Pca2₁ HfO2 with 3.12% Ba on cation sites, compensated by vacancies on 1.56% of O sites, (001) layer biaxially strained by +1%, one Hf31BaO63 quasirandom cell, no configurational averaging; r2SCAN+rVV10; Bader charge of Ba (average): 1.53 e; Bader charge of Hf (average): 2.73 e; Bader charge of O (average): -1.37 e
electron-induced dipolar dissociation of gaseous BH2I into I⁻ and BH2⁺; r2SCAN-D4//ωB97X-D3(BJ) (remark: not checked against measurements); thermochemical threshold at 0 K: 9.18 eV
clean Mo(110), C atom (in C8H13Pt; bonded to 3 C, and to Mo of the surface) of the adsorbed product of the step Pt(MeCp)Me3 → Pt(MeCp)Me2* + Me*, coverage 0.89 × 10¹⁴ cm⁻²; r2SCAN ΔSCF on r2SCAN+rVV10 geometries (remark: not checked against measurements; the product may have lower forms); core-level C 1s binding-energy shift (relative to C bonded to 3 C and Pt in gaseous Pt(MeCp)Me3, after adding the adsorbate-free surface's work function): -1.91 eV; initial-state part of the C 1s shift (relative to C bonded to 3 C and Pt in gaseous Pt(MeCp)Me3, after adding the adsorbate-free surface's work function): 0.67 eV; final-state (screening) part of the C 1s shift (relative to C bonded to 3 C and Pt in gaseous Pt(MeCp)Me3, after adding the adsorbate-free surface's work function): -2.58 eV
two-atom system of uncharged Cr and Tl in free space, state: lowest found, energy reference: free atoms; scalar-relativistic MP2 (remark: not checked against measurements; lacks spin-orbit coupling, which matters here); interatomic potential at 1.8 Å: 7.097 eV; interatomic potential at 2 Å: 2.661 eV; interatomic potential at 2.2 Å: 0.519 eV; interatomic potential at 2.4 Å: -0.212 eV; interatomic potential at 2.6 Å: -0.634 eV
bare NiSi(010), in the setting Pnma, whose b is the shortest axis, C atom (in CH3S; bonded to 3 H and S) of reacted MeSH (split into CH3S (on Si) and H (on Si)), coverage 0.89 per nm²; r2SCAN ΔSCF on r2SCAN+rVV10 geometries (remark: not checked against measurements; the thin slab distorts; the surface is metastable, as it has a lower form; other products may be lower); core-level C 1s binding-energy shift (relative to C bonded to 3 H and S in gaseous MeSH, after adding the adsorbate-free surface's work function): -1.94 eV; initial-state part of the C 1s shift (relative to C bonded to 3 H and S in gaseous MeSH, after adding the adsorbate-free surface's work function): 0.97 eV; final-state (screening) part of the C 1s shift (relative to C bonded to 3 H and S in gaseous MeSH, after adding the adsorbate-free surface's work function): -2.91 eV
the Σ13 (431)[-111] symmetric tilt grain boundary in diamond-cubic Ge; r²SCAN (remark: not checked against measurements); grain-boundary energy, γ_GB: 0.510 J/m²; interfacial excess volume per unit area: 0.07 Å
breaking of the Ti-O bond in a cluster model of TiO2, TiF3-OTi(OH)3, on reaction with F⁻ in the aqueous phase, pathway with the entering group first bound to the metal, at 1 M etchant with 3 more explicit waters; r2SCAN-D4/SMD//B3LYP-D4 (remark: this method missed its lab check; the change with temperature is unreliable; the metal has fewer neighbors than in many solids, so may react far more easily than its film; the metal may hold too few waters; ωB97M-V's barriers on metals are below measured ones; forms with a further bridge, which can be much lower, were left out); log₁₀(k_TST/s⁻¹) per bond (80 °C, [etchant] = 1 M): 6.2
gas-phase dissociation InMe2Cl⁺ → InMeCl⁺ + CH3; ωB97M-V//ωB97X-D3(BJ) (remark: not checked against measurements); E_diss at 0 K: 0.66 eV
Cl substituting for Ni at the coincidence interface of Pnma NiSi(010) with Ta-terminated WC-type TaN(0001), substituting on the most compressed Ni site, one solute atom per 1.42 nm², matched at 5:19 surface cells, rotated by 7.4°, TaN strained by 3.5% and -3%; r²SCAN (remark: not checked against measurements; an idealized interface, with no sites tried inside the TaN; the solute relaxes over 1 Å off that site); segregation energy E_seg (zero: solute substituting in bulk NiSi, negative: bound): -2.89 eV
O at the coincidence interface of Cu(111) with Ti-terminated TiN(111), one solute atom per 0.66 nm², matched at 4:3 surface cells, rotated by 30°, TiN strained by -2.4% and -2.4%; GGA-PBEsol (remark: not checked against measurements; an idealized interface, with no sites tried inside the TiN); segregation energy at the most stable site, relative to an interstitial site in bulk Cu (negative = favorable segregation): -3.05 eV
amorphous SiO2 with 4.1 OH/nm², reaction O-[C5H13O2Si]* + Mo(NtBu)2(NMe2)2 → O-Mo(NtBu)2(NMe2)* + [C5H13O2Si]NMe2 (Mo(NtBu)2(NMe2)2 = bis(tert-butylimido)bis(dimethylamido)molybdenum) at a full inhibitor layer of trimethoxy(propyl)silane (bound by Si(nPr)(OMe)3 + H* → SiC5H13O2* + CH4O; 2.8 per nm²), less one molecule per cell,, 1.45 nm² surface unit cell; optB88-vdW//r2SCAN+rVV10 (remark: not checked against measurements; one patch of a glass that a learned potential made; the separated products may be too high; the slab has a lower form); overall reaction energy, separated reactants to separated products: 0.58 eV
clean Cu(100), ordered monolayer of the phosphonic acid C2H7O3P (R-PO(OH)2 → RPO3H* + ½ H2, R = ethyl), 3.94 molecules per square nanometre, with 1 in the computational cell; rev-vdW-DF2 (remark: this kind of calculation missed its lab check; such changes were mostly too negative); ΔΦ: -1.31 eV
non-crystalline In–Ga–Zn oxide with [In]:[Ga]:[Zn] = 2:2:1, O atom (neighbours Ga at 1.95 Å (which has 6 O), In at 2.12 Å (5 O), Zn at 2.18 Å (5 O), In at 2.27 Å (5 O); 2.4 Å from the defect) at interstitial H (charge -1; as H on metal; nearest metals Zn at 1.8 Å, In at 1.8 Å, Ga at 2.5 Å, Ga at 3.1 Å and In at 3.2 Å); r²SCAN (remark: not checked against measurements; a learned potential made the glass; usually not the lowest form at this charge; without the cell's charged background, about 0.2 eV higher per unit of positive charge; with the core hole its sign may differ); O 1s BE shift (initial state only) vs. mean O BE of the defect-free film: -0.39 eV; ΔE_B(O 1s, initial state) with respect to the same site in the defect-free cell: -0.89 eV
cubic In2O3, Cu-on-In substitution, charge 0, spin 1, on the In site with 6 O at a mean 2.18 Å, about S6 symmetry, nucleus: In with 6 O at 2.13 to 2.24 Å, 3.81 Å from the atom with the most spin, mean of 6 alike; HSE; net spin within the atom's Voronoi cell: 0.001 electrons; integrated s spin density inside the atomic PAW sphere: -0.001 electrons; N_p↑ − N_p↓ in the atom's PAW sphere: 0.001 electrons; d-orbital spin population in the atom's PAW sphere: 0.002 electrons
two-atom system of uncharged Mg and Ge in free space, state: lowest found, energy reference: free atoms; scalar-relativistic r2SCAN (remark: not checked against measurements); interatomic potential at 0.2 Å: 7350.1 eV; interatomic potential at 0.25 Å: 4648.8 eV; interatomic potential at 0.3 Å: 3042.8 eV; interatomic potential at 0.35 Å: 2062.4 eV; interatomic potential at 0.4 Å: 1439.9 eV; interatomic potential at 0.45 Å: 1035.6 eV
polar Pca2₁ phase of HfO2 with 6.25 cat.% Y and F on 3.12% of anion sites, σ = 0, single SQS configuration, Hf30Y2O62F2; r²SCAN (remark: not checked against measurements); mean optical dielectric constant: 4.60
SiCl3OH* → SiCl2OH* + Cl* on the Si-terminated (10-11) surface of hexagonal MoSi2; rev-vdW-DF2; breaking Si-Cl bond distance at the TS: 2.36 Å; imaginary frequency of the transition state (magnitude, rigid slab): 103 cm⁻¹; net Bader charge on the adsorbate in the activated complex: -0.30 e; ΔZPE‡ (forward): -0.01 eV
aqueous cleavage of the Hf-N bond of Hf(NH2)3-NHHf(NH2)3 (a cluster model of a nitrogen-rich nitride of Hf) by H3PO4, pathway with the entering group first bound to the metal, at 1 M etchant with 3 more explicit waters; B3LYP-D4/C-PCM (remark: this method missed its lab check; another path, with a much lower barrier, may be taken instead; the metal has fewer neighbors than in many solids, so may react far more easily than its film; the metal may hold too few waters; ωB97M-V's barriers on metals are below measured ones; forms with a further bridge, which can be much lower, were left out); ΔG(lower → upper point) at T = 25 °C using the barrier-determining pair from ωB97M-V: 74.9 kJ/mol
intermetallic MoAl3 (space group C2/m); optB88-vdW//rev-vdW-DF2 (remark: not checked against measurements); formation free energy at 200 °C including harmonic vibrational contributions: -0.287 eV atom⁻¹; formation free energy at 300 °C including harmonic vibrational contributions: -0.281 eV atom⁻¹; formation free energy at 400 °C including harmonic vibrational contributions: -0.275 eV atom⁻¹
4H-SiC (space group P63mc), interstitial N, 4H polytype, charge +1, on the C site with 4 Si at 1.88 to 1.90 Å, atom: Si with 1 N at 1.77 Å and 3 C at 1.83 to 1.89 Å, 1.8 Å from the defect; r2SCAN ΔSCF (remark: such values missed their lab check; the frozen core may make Si's shifts 10 to 20% too large); Si 2p XPS chemical shift vs. the equivalent site in the defect-free crystal: 0.91 eV; Si 2p BE shift referenced to the mean over Si sites in the pristine host: 0.89 eV; initial-state contribution to the Si 2p core-level shift relative to the same site in the perfect crystal: 0.86 eV; final-state relaxation contribution to the Si 2p BE shift from the perfect-lattice value at the same site: 0.05 eV
lone cobalt adatom on suspended monolayer 1H-MoSe2 with a molybdenum monovacancy; HSE06+rVV10 on r2SCAN+rVV10 geometries (remark: the same calculation in r2SCAN+rVV10 missed its lab check); binding energy at the most stable site, relative to the free atom (positive = bound): 6.58 eV; most favourable site energy, adatom on the perfect sheet taken as zero: -5.46 eV
hydroxylated α-Al2O3(0001) surface with 15.3 bridging OH groups per nm², surface O atom (bonded to H and Al, and to Mo of the adsorbate; donating 2 H bonds to O; 0.7 Å above the adsorbate-free surface's top heavy atom) beside intact adsorbed MoOCl4, coverage 0.73 × 10¹⁴ cm⁻²; r2SCAN+rVV10 (remark: a bond of the surface opens); O–H bond length: 0.99 Å; O–Al bond length: 2.12 Å; surface–adsorbate O–Mo bond length: 2.04 Å; shortest donated H-bond distance d(H···O): 1.94 Å
dissociative electron attachment to gas-phase COCl2 giving ClCO⁻ (a weakly bound complex of fragments) + Cl; ωB97M-V//ωB97X-D3(BJ) (remark: not checked against measurements); thermochemical threshold at 0 K: -0.15 eV
non-crystalline Ga-Zn oxide of metal composition Ga:Zn = 1:2, Ga atom (bonded to 5 O; 3.73 Å from the defect) at an O vacancy (charge 0; the missing O was bonded to 2 Ga and 1 Zn; nearest metals Ga at 1.5 Å, Ga at 1.6 Å, Zn at 2.0 Å, Zn at 2.7 Å and Zn at 3.6 Å); r²SCAN (remark: such values missed their lab check; a learned potential made the glass; the sign means little, as η is near 1); ⁷¹Ga quadrupolar coupling constant C_Q: 30.7 MHz; EFG tensor asymmetry: 0.94